DFT-r2SCAN run on cubic ZnBe₃Se₄ (P-43m) finished: volume = 18.5 Å³/atom
DFT-HSE06 run on cubic TlAgF₂ (Fm-3m) finished: volume = 16.5 Å³/atom